First-principles data

Crystal	Symmetry	System	Functional	Remark	Ionization energy [eV]	expt.
CsCuBr3	I4/mmm	(100) surface, 14.6 Å film	TM	-	6.06	-
Ga5PAs4(100) surface	I-4m2, #119	6.0 Å film	DFT-PBEsol	-	5.05	-
NiO2	R-3m, #166	two-dimensional crystal, 1 layer	rVV10	-	8.31	-
In2Al3P2As3(100) surface	Imm2, #44	4.1 Å film	DFT-r2SCAN	-	5.43	-
Cd4HgTe5(100) surface	I-4m2, #119	6.9 Å film	r2SCAN+D3(BJ)-ATM	-	5.38	-
Sc2InAlN4(110) surface	P4/mmm, #123	6.7 Å film	DFT-r2SCAN	-	4.00	-
CsMnInCl6(11-20) surface	P312, #149	6.5 Å film	optB88-vdW	-	6.13	-
Pb4Cd2Se5Te(10-10) surface	P-3m1, #164	11.0 Å film	DFT-HSE06	-	5.48	-
YInSe3	P21/m	(100) surface, 20.9 Å film	DFT-HSE06	-	6.17	-
RbCrVCl6	-	(11-20)-oriented film, about 9 Å thick, with Br for the outermost Cl	DFT-PBEsol	-	4.99	-
RbNa4I5(010) surface	C2/m, #12	4.6 Å film	DFT-HSE06	-	6.33	-
InGaF6(11-20) surface	R-3, #148	10.3 Å film	DFT-PBEsol	-	9.76	-
HfGeO4(100) surface	I4_1/amd, #141	10.0 Å film	DFT-PBEsol	-	7.27	-
Pb3Sn2Se5(11-20) surface	R-3m, #166	8.5 Å film	DFT (LDA)	-	4.69	-
HgIn4As4Se(11-20) surface	R3m, #160	8.6 Å film	TM	-	5.12	-
Ba5SSe4(100) surface	Immm, #71	9.2 Å film	GAM	-	3.87	-
CdS(010) surface	Pmmn, #59	12.7 Å film	DFT-r2SCAN	-	6.21	CdS (P63mc): ionisation energy = 7.21 eV
In3GaPAs3(010) surface	Cm, #8	4.2 Å film	HSEsol	-	5.68	-
MgCdS2(010) surface	Pmmn, #59	7.9 Å film	DFT-PBEsol	-	5.32	-
Ba2CdBi2(100) surface	Cmc2_1, #36	10.0 Å film	HSEsol	-	3.81	-
LiSnBr3(11-20) surface	R3c, #161	14.4 Å film	HISS	-	7.15	-
InBP2(11-20) surface	R3m, #160	3.6 Å film	DFT-r2SCAN	-	5.44	-
Cd2SSe	I41/amd	(110) surface, 7.8 Å film	r2SCAN+SOC	-	5.31	-
RbLiCl2	P4/nmm	(100) surface, 11.8 Å film	HSE12s	doubtful: the k-points may have missed a band edge, or a crossing of bands	7.52	-